{"compound": "AlGaAs₂", "space_group": "P1, No. 1", "system": "neutral missing gallium atom (site 2 of 2), 36-atom cell, chemical potentials of the pure elements", "method": "PBE", "remark": "doubtful", "formation energy E_f [eV]": 3.48}
{"compound": "WSeTe", "space_group": "P3m1, No. 156", "system": "neutral missing selenium atom (site 4 of 4), 36-atom cell, chemical potentials of the pure elements", "method": "LDA", "remark": "doubtful: it includes the strain energy of another functional's geometry", "formation energy E_f [eV]": 3.67}
{"compound": "AlGa₂As₃", "space_group": "Pm, No. 6", "system": "neutral missing aluminum atom (site 2 of 2), 24-atom cell, chemical potentials of the pure elements", "method": "RPBE", "remark": "doubtful: it includes the strain energy of another functional's geometry", "formation energy E_f [eV]": 3.25}
{"compound": "chalcopyrite zinc germanium phosphide", "system": "neutral antisite phosphorus on the germanium sublattice, 32-atom cell, chemical potentials of the pure elements", "method": "vdW-DF", "remark": "doubtful: it includes the strain energy of another functional's geometry", "formation energy E_f [eV]": 1.26}
{"compound": "GeSSe", "space_group": "P3m1, No. 156", "system": "neutral missing selenium atom (site 1 of 2), 24-atom cell, chemical potentials of the pure elements", "method": "LDA", "remark": "doubtful: it includes the strain energy of another functional's geometry", "formation energy E_f [eV]": 0.80}
{"compound": "Zn₃S₂Se", "space_group": "P2₁, No. 4", "system": "neutral missing sulfur atom (site 2 of 2), 24-atom cell, chemical potentials of the pure elements", "method": "PBEsol", "formation energy E_f [eV]": 3.66}
{"compound": "Al₂PAs", "space_group": "Cm, No. 8", "system": "neutral missing phosphorus atom (site 3 of 3), 36-atom cell, chemical potentials of the pure elements", "method": "PBE", "remark": "doubtful", "formation energy E_f [eV]": 4.04}
{"compound": "InSc₆N₇", "space_group": "R3̄m, No. 166", "system": "neutral missing scandium atom (site 1 of 3), 42-atom cell, chemical potentials of the pure elements", "method": "LDA", "remark": "doubtful: it includes the strain energy of another functional's geometry", "formation energy E_f [eV]": 10.33}
{"compound": "Al₃Ga₂As₄Sb", "space_group": "Cm, No. 8", "system": "neutral missing arsenic atom (site 1 of 4), 30-atom cell, chemical potentials of the pure elements", "method": "PET-OMat-S (machine-learned potential)", "formation energy E_f [eV]": 3.11}
{"compound": "Ge₃Si₃N₈", "space_group": "P6̄, No. 174", "system": "neutral antisite silicon on the germanium sublattice, 28-atom cell, chemical potentials of the pure elements", "method": "MACE-MPA-0 (machine-learned potential)", "formation energy E_f [eV]": -2.40}
{"compound": "TiPtSe4", "space_group": "P-3m1", "system": "neutral Se vacancy (next to 3 Ti), 24-atom cell, from the pure elements", "method": "r²SCAN+rVV10", "remark": "doubtful: it includes the strain energy of another functional's geometry", "formation energy E_f [eV]": 2.92}
{"compound": "Ga₂InSc₃N₆", "space_group": "Cm, No. 8", "system": "neutral missing gallium atom (site 2 of 2), 24-atom cell, chemical potentials of the pure elements", "method": "r2SCAN", "formation energy E_f [eV]": 6.34}